| Formula | Symmetry | Theory | V/N [Å³ per atom] |
|---|---|---|---|
| CaIrP | P-6m2 | r2SCAN meta-GGA | 20 |